{"formula": "tungsten diphosphide", "sg": "C2/m", "case": "at a pressure of 4.5 GPa", "xc": "r²SCAN", "electronic DOS in a window of about ±0.2 eV centered on the Fermi energy [states/eV per atom]": 0.250}